Formula	Space group	Method	Result
Zr3RuIr2Ga3	P-62m	r2SCAN meta-GGA	electric field gradient Vzz at Zr -3.55 ×10²¹ V/m²; EFG asymmetry parameter η at the Zr site 0.76; magnitude of the Zr quadrupole coupling constant 15.1 MHz; highest Zr NQR frequency 4.15 MHz; electric field gradient Vzz at Ru 15.9 ×10²¹ V/m²; EFG asymmetry parameter η at the Ru site 0.00
Ce2Ni5Zn2	R-3m	r2SCAN meta-GGA	shortest Ni–Ni bond length 2.46 Å; shortest Zn–Zn bond length 2.50 Å; minimum nickel–zinc bond distance d_min 2.53 Å; minimum cerium–nickel bond distance d_min 2.82 Å
C₈H₇NO₂	P2₁, No. 4	r2SCAN+rVV10	Bader volume averaged over C sites 9.4 Å3; Bader volume averaged over H sites 5.4 Å3; Bader volume averaged over O sites 18.5 Å3; Bader volume averaged over N sites 13.5 Å3
Zr3NiIr2GaAl2	Amm2	r2SCAN meta-GGA	unscreened Drude plasma energy 3.63 eV; minimum Drude plasma frequency over polarization directions 1.71 eV; lowest plasmon frequency 16.82 eV; solar energy absorption of an opaque layer 43 %; luminous transmittance T_lum for a 10 nm thin film 17 %; width of the energy range where the principal components of Re ε differ in sign 0.00 eV
GaRu₅W₂B₂	P4/mbm, No. 127	r2SCAN meta-GGA	calculated E_gap 0.00 eV
SnNiMg	P4/nmm, No. 129	r2SCAN meta-GGA	volume-normalised absorption cross-section of a small spherical particle in water over 400–700 nm 19 μm²/μm³; volume-normalised absorption cross-section of a small spherical particle in water over 700–1350 nm 8.6 μm²/μm³
Cu₂PtPd	P4/mmm, No. 123	r2SCAN meta-GGA	magnitude of the Cu quadrupole coupling constant 0.228 MHz; highest Cu NQR frequency 0.114 MHz
C₈H₈Cl₂N₄	P1̄, No. 2	HSE06 hybrid DFT	calculated direct band gap 4.11 eV; calculated energy gap including spin-orbit interaction 4.11 eV